First-principles data

At the r2SCAN meta-GGA level, PtMg3Y3Si2 in P-62m, #189 shows an average partial charge on yttrium by Bader partitioning of 1.61 e, an average partial charge on magnesium by Bader partitioning of 1.47 e, an average partial charge on platinum by Bader partitioning of -3.99 e and an average partial charge on silicon by Bader partitioning of -2.63 e.